At the DFT-r2SCAN level, Y on Ga's site at the threading edge (a-type) dislocation in GaN (space group P63mc) (Burgers vector 1/3⟨11-20⟩, line along [0001], glide plane (1-100), core structure: 5/7 ring, one defect per 10.4 Å of line) (remark: this method missed its lab check in Si) shows a defect–dislocation binding energy for q = 0, positive for attraction of 1.83 eV. According to HSE06 on r2SCAN geometries, Nb substituting for Si at the 90° Si-core basal Shockley partial in SiC (space group P63mc, hexagonal) (4H polytype, Burgers vector 1/3⟨1-100⟩, line along ⟨11-20⟩, glide plane (0001), core structure: glide set, with the double-period reconstruction, one defect per 12.3 Å of line) (remark: the same calculation in r2SCAN missed its lab check in Si) has a defect–dislocation binding energy for q = +1, positive for attraction of 1.00 eV, a defect–dislocation binding energy for q = 0, positive for attraction of 1.50 eV and a defect–dislocation binding energy for q = -1, positive for attraction of 1.68 eV. According to DFT-PBEsol, boron interstitial at an ⟨a⟩ edge dislocation with {10-10} glide plane in Zr (space group P63/mmc, hexagonal) (b = 1/3⟨11-20⟩, ξ ∥ [0001], gliding on (1-100), periodic images of the defect 10.2 Å apart along the line) (remark: the same calculation in r2SCAN missed its lab check in other metals) has a binding energy to the dislocation (positive = attractive) of 0.20 eV. At the HSE06 on r2SCAN geometries level, H_i at the Lomer dislocation in C (space group Fd-3m, cubic) (Burgers vector 1/2⟨110⟩, line along ⟨110⟩, glide plane (001), core structure: 5/7 ring, one defect per 10.1 Å of line) (remark: the same calculation in r2SCAN missed its lab check in Si; the crystal between the cell's cores is strongly sheared) shows a binding energy to the dislocation (positive = attractive) at a Fermi level 0.03 eV above the VBM of 3.14 eV and a binding energy to the dislocation (positive = attractive) at a Fermi level 4.49 eV above the VBM of 4.96 eV. At the HSE06 on r2SCAN geometries level, Si on Ga's site at the As core of the perfect 60° dislocation in GaAs (space group F-43m, cubic) (Burgers vector 1/2⟨110⟩, line along ⟨110⟩, glide plane (111), core structure: glide set, with a 5/7 ring and a single period, one defect per 16.0 Å of line) (remark: the same calculation in r2SCAN missed its lab check in Si; includes the potential of a charged line, which depends on the cell) shows a defect–dislocation binding energy for q = +1, positive for attraction of 0.55 eV. According to dielectric-dependent r2SCAN hybrid on r2SCAN geometries, interstitial Be at the In core of the 30° Shockley partial in InP (space group F-43m) (Burgers vector 1/6⟨112⟩, line along ⟨110⟩, glide plane (111), core structure: glide set, with its core atoms paired along the line, one defect per 16.7 Å of line) (remark: the same calculation in r2SCAN missed its lab check in Si; the core shifts or is rebuilt, so it depends on the defects' spacing; includes the potential of a charged line, which depends on the cell) has a defect–dislocation binding energy for q = +2, positive for attraction of 1.05 eV. At the HSE06 on r2SCAN geometries level, Be_i at the 90° B-core Shockley partial in BAs (space group F-43m, cubic) (Burgers vector 1/6⟨112⟩, line along ⟨110⟩, glide plane (111), core structure: glide set, with the double-period reconstruction, one defect per 13.5 Å of line) (remark: the same calculation in r2SCAN missed its lab check in Si; includes the potential of a charged line, which depends on the cell) shows a binding energy to the dislocation (positive = attractive) at a Fermi level 0.13 eV above the VBM of 1.71 eV and a binding energy to the dislocation (positive = attractive) at a Fermi level 0.98 eV above the VBM of 1.71 eV. According to HSE06 on r2SCAN geometries, substitutional Be on the Al site at the Sb-core 30° Shockley partial in AlSb (space group F-43m, cubic) (Burgers vector 1/6⟨112⟩, line along ⟨110⟩, glide plane (111), core structure: glide set, with its core atoms paired along the line, one defect per 17.5 Å of line) (remark: the same calculation in r2SCAN missed its lab check in Si; includes the potential of a charged line, which depends on the cell) has a defect–dislocation binding energy for q = -1, positive for attraction of 0.26 eV. According to DFT-r2SCAN, S on Ge's site at the perfect screw dislocation in Ge (space group Fd-3m) (Burgers vector 1/2⟨110⟩, line along ⟨110⟩, core structure: glide set, reconstructed with a double period, one defect per 16.1 Å of line) (remark: this method missed its lab check in Si; the clean core has a lower form, which was corrected for) has a binding energy to the dislocation (positive = attractive) at a Fermi level 0.05 eV above the VBM of 1.39 eV and a binding energy to the dislocation (positive = attractive) at a Fermi level 0.15 eV above the VBM of 1.53 eV. At the HSE06 on r2SCAN geometries level, N on S's site at the S core of the 30° Shockley partial in ZnS (space group F-43m) (Burgers vector 1/6⟨112⟩, line along ⟨110⟩, glide plane (111), core structure: glide set, unreconstructed, one defect per 15.2 Å of line) (remark: the same calculation in r2SCAN missed its lab check in Si) shows a defect–dislocation binding energy for q = 0, positive for attraction of 1.43 eV. According to HSE06 on r2SCAN geometries, substitutional Zn on the Ga site at the Sb-core 30° Shockley partial in GaSb (space group F-43m, cubic) (Burgers vector 1/6⟨112⟩, line along ⟨110⟩, glide plane (111), core structure: glide set, with its core atoms paired along the line, one defect per 17.3 Å of line) (remark: the same calculation in r2SCAN missed its lab check in Si; includes the potential of a charged line, which depends on the cell; an electronic state is unsure) has a binding energy to the dislocation (positive = attractive) at a Fermi level 0.1 eV above the VBM of 0.29 eV and a binding energy to the dislocation (positive = attractive) at a Fermi level 0.65 eV above the VBM of 0.29 eV. At the dielectric-dependent r2SCAN hybrid on r2SCAN geometries level, molybdenum replacing silicon at the Shockley partial of 90° character in Si (space group Fd-3m, cubic) (Burgers vector 1/6⟨112⟩, line along ⟨110⟩, glide plane (111), core structure: glide set, with the single-period reconstruction, one defect per 15.4 Å of line) (remark: the same calculation in r2SCAN missed its lab check) shows a segregation energy from the bulk (charge state 0) to the dislocation core (charge state -1), Fermi level at mid-gap, sign chosen so that positive means attraction of 1.01 eV.